Computed values

Calculations on monoclinic BiLa₂O₅ in C2, monoclinic with r2SCAN+D4 yield a computed width of the largest electronic gap close to EF of 1.322 eV and a computed ε(lowest unoccupied) − ε(highest occupied) of 1.322 eV.
With r2SCAN, we obtain for a neutral P monovacancy (site 4 of 5) in monoclinic Al₃GaInP₅ in Cm, monoclinic (30-atom cell, μi = μi(pure element)) an E_form of 4.64 eV.
Calculations on a freestanding sheet of monoclinic ordered WSe₀.₅Te₁.₅ in Cm, monoclinic (4 monolayers) with r2SCAN+rVV10 (remark: doubtful) yield a valence band maximum below the vacuum level of 4.06 eV.
With PBEsol, we obtain for rhombohedral BaGa₂Ir in R-3m, rhombohedral a volume per atom of 23.0 Å^3/atom.
With HSE06, we obtain for neutral interstitial Rh in tetragonal As₃Ca₂Rh₄Ti in P-4m2, tetragonal (supercell size: 30 atoms) a density of states within about 0.4 eV of the Fermi energy of 0.360 states/eV per atom.
Calculations on a Cu atom occupying an Au lattice site in rhombohedral AuCNb₂ in R-3m, rhombohedral (substituted fraction x = 1/7) with r2SCAN+D3(BJ)-ATM yield an energy of substitution of 0.91 eV.
With HSE06, we obtain for the (0 0 1) monoclinic Br₄Cl₂HfIn₂ surface in C2/m, monoclinic (11.9-Å-thick slab) a valence band maximum below the vacuum level of 7.00 eV.
With optPBE-vdW, we obtain for the (1 1 0) orthorhombic Ni₃RhSi₂ surface in Pmc2₁, orthorhombic (9.6-Å-thick slab) (remark: doubtful: it includes the strain energy of another functional's geometry) an E_surf of 2.32 J m-2.